## amorphous In-Ga-Zn oxide (In:Ga:Zn = 10:1:1), O atom (bonded to 4 In; 2.90 Å from the defect) at an O vacancy (charge 0; the missing O was bonded to 2 In and 1 Ga; nearest metals Ga at 1.5 Å, In at 1.6 Å, In at 2.3 Å, In at 3.2 Å and In at 3.5 Å)
r2SCAN results
remark: such values missed their lab check; a learned potential made the glass; the sign means little, as η is near 1
electric quadrupole coupling constant C_Q of the O-17 nucleus: -2.55 MHz
η_Q: 0.94

## amorphous oxide with a metal composition of In:Ga:Zn = 5:1:6, O atom (bonded to 3 In and 1 Zn; 3.22 Å from the defect) at interstitial H (charge +1; as a hydroxyl; nearest metals Zn at 2.4 Å, In at 2.5 Å, In at 2.6 Å, In at 2.7 Å and In at 3.0 Å)
LAK on r²SCAN geometries results
remark: such values missed their lab check; a learned potential made the glass; the structure isn't a minimum in HSE06; the sign means little, as η is near 1
electric quadrupole coupling constant C_Q of the O-17 nucleus: -1.93 MHz

## amorphous indium zinc oxide with an atomic In:Zn ratio of 5:1, O atom (bonded to 3 In; to 4 In without the defect; 3.59 Å from the defect) at interstitial H (charge -1; as a hydroxyl; nearest metals In at 2.6 Å, In at 2.7 Å, In at 2.7 Å, In at 3.0 Å and In at 3.1 Å)
r2SCAN results
remark: such values missed their lab check; a learned potential made the glass; it may ionize in a larger cell; metals trap two of the electrons, and in HSE06 such forms are almost never as stable as charge +1; includes a lasting rearrangement of the glass
electric quadrupole coupling constant C_Q of the O-17 nucleus: 5.25 MHz
η_Q: 0.27

## amorphous indium zinc oxide with an atomic In:Zn ratio of 1:2, O atom (bonded to 4 Zn; 3.66 Å from the defect) at an O vacancy holding one H (charge +1; as H on metal; the missing O was bonded to 4 Zn; nearest metals Zn at 1.8 Å, Zn at 1.8 Å, Zn at 2.0 Å, Zn at 2.4 Å and Zn at 3.1 Å)
LAK on r²SCAN geometries results
remark: such values missed their lab check; a learned potential made the glass
electric quadrupole coupling constant C_Q of the O-17 nucleus: 2.52 MHz

## amorphous In-Ga-Zn oxide (In:Ga:Zn = 2:3:1), O atom (bonded to 2 In and 1 Ga; 2.75 Å from the defect) at an O vacancy with one H 2.9 Å away (charge -1; as H on metal; the missing O was bonded to 2 In and 2 Ga; the metals nearest to the vacant site are Zn at 0.9 Å, In at 2.2 Å, In at 2.4 Å, Ga at 2.6 Å and Zn at 3.4 Å)
LAK on r²SCAN geometries results
remark: such values missed their lab check; a learned potential made the glass; metals trap two of the electrons, and in HSE06 such forms are almost never as stable as charge +1
electric quadrupole coupling constant C_Q of the O-17 nucleus: 4.01 MHz

## amorphous gallium zinc oxide with an atomic Ga:Zn ratio of 1:5, O atom (bonded to 2 Ga and 1 Zn at 1.84 to 1.95 Å), defect-free, quenched sample 5
HSE06 on r²SCAN geometries results
remark: such values missed their lab check; a learned potential made the glass
electric quadrupole coupling constant C_Q of the O-17 nucleus: 4.29 MHz

## amorphous oxide with a metal composition of In:Ga:Zn = 2:1:3, O atom (bonded to 1 In, 1 Ga and 3 Zn at 1.90 to 2.50 Å), defect-free, quenched sample 4
r2SCAN results
remark: such values missed their lab check; a learned potential made the glass
electric quadrupole coupling constant C_Q of the O-17 nucleus: 3.43 MHz
η_Q: 0.47

## amorphous In-Ga-Zn oxide (In:Ga:Zn = 3:1:1), O atom (bonded to 2 In and 1 Zn; 2.79 Å from the defect) at an O vacancy holding one H (charge -1; as H on metal; the missing O was bonded to 3 In and 1 Ga; nearest metals Ga at 1.6 Å, In at 1.8 Å, In at 2.3 Å, In at 2.7 Å and In at 3.4 Å)
r2SCAN results
remark: such values missed their lab check; a learned potential made the glass; metals trap two of the electrons, and in HSE06 such forms are almost never as stable as charge +1
electric quadrupole coupling constant C_Q of the O-17 nucleus: 5.72 MHz
η_Q: 0.23

## amorphous Ga-Zn oxide (Ga:Zn = 5:1), O atom (bonded to 2 Ga at 1.75 to 1.79 Å), defect-free, quenched sample 4
r2SCAN results
remark: such values missed their lab check; a learned potential made the glass; the sign means little, as η is near 1
electric quadrupole coupling constant C_Q of the O-17 nucleus: 4.56 MHz
η_Q: 0.94

## amorphous oxide with a metal composition of In:Ga:Zn = 3:2:1, O atom (bonded to 3 In and 1 Ga; 3.72 Å from the defect) at interstitial H (charge -1; as H on metal; nearest metals In at 1.8 Å, In at 2.2 Å, Zn at 2.8 Å, In at 3.2 Å and Ga at 3.4 Å)
HSE06 on r²SCAN geometries results
remark: such values missed their lab check; a learned potential made the glass; usually not the lowest form at this charge
electric quadrupole coupling constant C_Q of the O-17 nucleus: 3.52 MHz

## Ga2O3 (amorphous), O atom (bonded to 3 Ga at 1.81 to 2.21 Å), defect-free, quenched sample 7
r2SCAN results
remark: such values missed their lab check; a learned potential made the glass
electric quadrupole coupling constant C_Q of the O-17 nucleus: 4.22 MHz
η_Q: 0.39

## amorphous oxide with a metal composition of In:Ga:Zn = 1:3:6, O atom (bonded to 2 Ga and 1 Zn at 1.85 to 1.94 Å), defect-free, quenched sample 5
r2SCAN results
remark: such values missed their lab check; a learned potential made the glass
electric quadrupole coupling constant C_Q of the O-17 nucleus: -3.80 MHz
η_Q: 0.85